Computed values

r²SCAN gives the (100) surface of ZrRuIrGa (Pmmm) a surface energy of 2.15 J/m2.
PBEsol gives Y4AlTe3 (P2/c) a volume of 27.9 Å³/atom.
r²SCAN gives monoclinic V2Mo2O11 (P21/m, monoclinic) a volume of 13.4 Å³/atom.
r²SCAN predicts that the (110) facet of orthorhombic Bi3TaO7 (C2221, orthorhombic) has an ionization energy of 4.43 eV.
r2SCAN+rVV10 predicts that cubic In4SbP3 (P-43m, cubic) has a density of 5.06 g/cm³, an energy above competing phases of 44 meV/atom and a cohesive energy of 3.27 eV/atom.
r2SCAN+rVV10 gives cubic RhPtAs (Fm-3m, cubic) a volume of 16.0 Å³/atom.
r²SCAN predicts that TiIr2Zn (Fm-3m) has a density of 14.70 g/cm³, an energy above competing phases of -114 meV/atom, a cohesive energy of 5.90 eV/atom and a states at Fermi level of 0.08 per eV per atom.
r²SCAN predicts that V10Re3Fe3Sb2 (I4/mmm) has a volume of 14.9 Å³/atom.
LDA predicts that cubic Co3NiSi8 (Pm-3m, cubic) has a net moment of 0.00 μB/atom.
r²SCAN predicts that rhombohedral RbHoO2 (R-3m, rhombohedral) (remark: 4f moments left out) has a net moment of 0.00 μB/atom.
r²SCAN predicts that the (011) facet of monoclinic NaLiPtCuSn2 (P21/c, monoclinic) has an adsorption energy of whole CO2 in r2SCAN of -0.94 eV.
r²SCAN gives cubic Zr3MoN4 (Pm-3m, cubic) a net moment of 0.21 μB/atom.
r2SCAN+U predicts that a neutral O vacancy in monoclinic Li4Mg2Mn2Sc3AlO12 (C2, monoclinic) (O-rich) has a defect formation energy of 6.82 eV.
r²SCAN predicts that the (112) facet of monoclinic Ac3AlO6 (P21/c, monoclinic) (remark: perhaps lowered by a distortion) has a surface energy of 1.01 J/m2.
r²SCAN predicts that tetragonal Sc13Zr2N16 (I4/mmm, tetragonal) has a density of 4.49 g/cm³, an energy above competing phases of 92 meV/atom, a cohesive energy of 6.55 eV/atom and a states at Fermi level of 0.15 per eV per atom.
r2SCAN+rVV10 gives cubic AcTe (Fm-3m, cubic) a volume of 37.1 Å³/atom.
r²SCAN predicts that Na3Ga3WO6(AsO4)2 (P321) has a density of 4.70 g/cm³, an energy above competing phases of 19 meV/atom and a cohesive energy of 4.79 eV/atom.
r2SCAN+rVV10 gives a neutral Cd vacancy in orthorhombic Rb2HgCd2Te4 (I222, orthorhombic) (Cd-rich) a defect formation energy of 1.62 eV.
HSEsol gives tetragonal PbCu15ZnGa8Al7Te32 (P-4, tetragonal) a volume of 27.3 Å³/atom.
r²SCAN gives GaRh3O6 (R-3) a volume of 10.4 Å³/atom.
HSE06 predicts that orthorhombic CaLu2O4 (Cmcm, orthorhombic) has a calculated band gap of 4.76 eV.
r²SCAN predicts that Mn3SnBi (R-3m) has a largest atomic moment of 3.84 μB, a magnetisation of 0.00 T, a size of the spin polarisation at Fermi level of 0.00 % and a lead of parallel spins over the best other order of -5 meV per magnetic atom.
r²SCAN gives MgZn2In4Al3SnSbN12 (P1) a net moment of 0.00 μB/atom.
r2SCAN+rVV10 predicts that monoclinic Ga7P7H3Cl3 (Cm, monoclinic) has an energy of formation of -0.60 eV/atom.
HSE06 gives monoclinic K2TaNbO6 (Cm, monoclinic) a volume of 12.8 Å³/atom.
r²SCAN predicts that NbO2 (I41/a) has an energy of formation of -2.79 eV/atom. In the lab, NbO2 (deformed rutile, I41/a) shows a formation enthalpy of -190.4 kcal/mol (298.15 K, third-law analysis of data at 1673-1823 K, H2 reduction equilibrium).
r2SCANh predicts that triclinic Cu15BeB16PSe31 (P1, triclinic) has a net moment of 0.00 μB/atom.
r2SCAN+rVV10 predicts that the (11-20) surface of HoErTaB6 (P-6m2) has a surface energy of 2.86 J/m2.
r2SCAN+U predicts that the (010) facet of alpha-MoO3 has a surface energy of 0.07 J/m2.
HSE06 predicts that SnTa2O6 (C2/c) has a calculated band gap of 3.12 eV.
r²SCAN gives NaLiWO4 (P4122) an energy of formation of -2.36 eV/atom.
r2SCAN+U predicts that orthorhombic Fe2W2MoO12 (Pbcn, orthorhombic) has a volume of 16.7 Å³/atom.